Computed values

Q: What does ωB97M-V/SMD//B3LYP-D4 give for the intermediate in the aqueous oxidation of the Ge-H bond of GeH(GeH3)F-H (a cluster model of germanium) by peracetic acid (3 further explicit waters, etchant at 1 mol/L, multistep oxidation; at this point: adduct)?
A: The Wiberg bond index of the Ge–H bond to the leaving group is 0.94, the intrinsic atomic orbital (IAO) charge on the Ge center is 0.71 e, the charge of the departing H atom in the intrinsic atomic orbital basis is -0.09 e and the Wiberg bond index of the newly formed Ge–O bond is 0.20.

Q: What does LAK on r²SCAN geometries give for an In atom (bonded to 6 O; 3.64 Å from the defect) at an O vacancy (charge +2; the missing O was bonded to 1 In and 2 Ga; nearest metals Ga at 2.1 Å, In at 2.2 Å, Ga at 2.4 Å, Zn at 3.0 Å and Ga at 3.0 Å) in amorphous InGaZnO4 (cooled at 270 K/ps) (remark: such values missed their lab check, which had only other elements; a learned potential made the glass; includes a lasting rearrangement of the glass)?
A: The ¹¹⁵In C_Q is 188 MHz.

Q: What does binary-encounter-Bethe (BEB) theory on Hartree-Fock orbitals with an ωB97M-V threshold give for gaseous Si(CF3)3 (name: tris(trifluoromethyl)silicon) (remark: not checked against measurements)?
A: The electron collisional ionisation rate coefficient in a Maxwellian plasma with kT_e = 2 eV is 6.8e-17 m³/s, the electron collisional ionisation rate coefficient in a Maxwellian plasma with kT_e = 3 eV is 6.7e-16 m³/s, the electron collisional ionisation rate coefficient in a Maxwellian plasma with kT_e = 5 eV is 6.3e-15 m³/s and the electron collisional ionisation rate coefficient in a Maxwellian plasma with kT_e = 10 eV is 5.1e-14 m³/s.

Q: What does ωB97X-D3(BJ) give for the product complex for the gas-phase silylation reaction HfF4 + SiH2Cl2 → Hf(SiHCl2)F3 + HF (singlet spin state)?
A: The separation of the hydrogen and fluorine atoms between which the reaction forms a bond is 0.98 Å and the hydrogen-fluorine bond order from Mayer analysis for the bond that the reaction forms is 0.78.

Q: What does transition-state theory on rev-vdW-DF2//r²SCAN+rVV10 (no better than guessing on published processes) give for the initial uptake of tricarbonyl(trimethylenemethane)ruthenium after the inhibitor trimethoxy(propyl)silane (100 Pa; a full layer wherever it stays) on Ru(0001) (bare) versus SiOCH, represented by methylated amorphous SiO2 with 2.8 Si–CH3 and 1.4 OH per nm² (p_precursor = 10 Pa) (remark: this method missed its lab check on sticking probabilities; first steps on ideal surfaces, not a film's selectivity; one patch of a glass that a learned potential made; the slab may have a lower form; this approach missed its lab check on selectivity; uptake on Ru(0001) may be too high; uptake on SiOCH may be too low)?
A: The log10 of the uptake selectivity for Ru(0001) over SiOCH (ratio of rates) at 150 °C is 1.5.

Q: What does r²SCAN+rVV10//rev-vdW-DF2 give for CHCHCCH(ads) → CHCHC(ads) + CH(ads) on Rh(111) (remark: the same calculation in rev-vdW-DF2 missed its lab check; the slab's lower magnetic state isn't used)?
A: The reaction barrier measured from the adsorbed reactant is 1.26 eV.

Task: estimate the RPBE//rev-vdW-DF2 result for the reaction Ni(CH2CHCH2)(Cp)* → Ni(CH2CHCH2)* + (Cp)* on Al/Ni-terminated NiAl(110) precovered with 2.1 CH2CHCH2 per nm² (periodic surface cell of 0.94 square nanometres) (remark: a lower path may have been missed; DFT didn't follow the whole path; the reactant is unbound in this method, so this means little).
Answer: reaction barrier measured from the adsorbed reactant 1.49 eV

Task: estimate the r²SCAN+rVV10//rev-vdW-DF2 result for the surface reaction RuOF4(ads) + Si(ads) → RuOF3(ads) + SiF(ads) on Ru(0001) (remark: the same calculation in rev-vdW-DF2 missed its lab check).
Answer: transition-state energy relative to the separately adsorbed reactants 0.54 eV